At the PBEsol level, YbNiPtAs2 [No. 123] (2:2 superlattice) (remark: doubtful: the average over energy may be far from the value at the Fermi level itself, and can even change the other way) shows a density of states N(E) averaged over approximately E_F ± 0.4 eV of 2.076 states/eV per atom.

At the r2SCAN level, CaLaCu2Si2Ge2 [Cm] (2 + 2 superlattice) shows a density of states N(E) averaged over approximately E_F ± 0.4 eV of 0.305 states/eV per atom.